DFT-PBEsol predicts that Sc2TiVO6 (space group R3) (remark: not the ground state) has an energy of formation of -3.1 eV per atom.

DFT-r2SCAN gives Ti5VSn2O2 (space group Amm2) (external pressure of 6 GPa) a longest distance from O to its first shell of neighbours of 2.079 Å and a change in volume of -3.898 %.

rVV10 predicts that Fe2CrCSn (space group P4/mmm) (remark: doubtful) has a transverse speed of sound in a polycrystal of 3.360 km/s and an elastic Debye temperature of 485.7 K.

DFT (LDA) predicts that Cs2NaTiCl6 (space group Fm-3m) (external pressure of 6 GPa) has a net moment of 0.1 μB per atom.

DFT-r2SCAN predicts that TiCoCu (space group I4mm) (+2.4% isotropic strain within the (001) plane) has a volume of 13 Å³ per atom.

DFT-r2SCAN gives Li2SnF6 (space group P321) (-1% biaxial strain in the (10-10) plane) (remark: doubtful: the cell may not be fully relaxed) a hole mass (harmonic mean over directions) of 8.920 m_e, an energy relative to the unstrained cell of 0.604 meV/atom and a mean in-plane stress, positive in tension of -0.916 GPa.

DFT-HSE06 gives ZnIn5 (space group Cmmm) a density of states within about 0.2 eV of the Fermi level of 0.416 states/eV per atom.

DFT-HSE06 predicts that Mg2Sc6O (space group Fm-3m) (-4.5% isotropic strain within the (110) plane) has a density of states within about 0.2 eV of the Fermi level of 0.680 states/eV per atom, an energy relative to the unstrained cell of 43.31 meV/atom and a mean in-plane stress, positive in tension of -7.863 GPa.